CsTl2In3I6 [C2/m] / r²SCAN+rVV10 / calculated least direct gap: 2.23 eV / calculated band gap with spin-orbit coupling: 1.57 eV